Computed values

DFT-PBEsol run on AlInGa2O6 [P-3m1] finished: volume per atom = 10.7 Å³ per atom
TPSS run on O6SnSr2Ti [Fm-3m, cubic] finished: theoretical minimum vertical band gap = 3.148 eV
HSE06@PBE run on Mo2S3Te [P3m1, trigonal], -1.5% equibiaxial strain in (0001) finished: theoretical band gap Eg = 1.07 eV
PET-MAD-S 1.6 (machine-learned potential) run on TiSiO4 [F-43m], +1.2% shear strain between [110] and [001] (remark: without LO-TO splitting) finished: highest Γ-point phonon frequency = 1057 cm^-1